compound & symmetry & case & theory & density of states within about 0.4 eV of the Fermi energy [states/eV per atom] & spin polarization around the Fermi energy [%] & total magnetic moment per cell [Bohr magnetons] & maximum spin magnetic moment on a single atom [Bohr magnetons] \\
\hline
Al$_8$C$_3$N$_4$ & R$\bar{3}$m & Fe substituting for Al (FeAl) (next to 1 C and 3 N), site fraction 1/24 & hybrid DFT (HSE06) & 0.061 & 11.26 & 4.839 & 3.797 \\